r²SCAN+U predicts that AgMgCrF6 [No. 163] (600 K) has a lattice component of thermal conductivity (κl) of 1.3 W m⁻¹ K⁻¹, a monoisotopic lattice thermal conductivity of 1.3 W m⁻¹ K⁻¹, a lattice contribution to the thermal conductivity with 100 nm grains of 1.2 W m⁻¹ K⁻¹, a lattice heat diffusivity of 0.44 mm²/s, a constant-volume volumetric heat capacity ρc_v of 2.92 MJ/(m³ K) and an anharmonic phonon linewidth as a percentage of phonon frequency (weighted by heat capacity) of 6.8.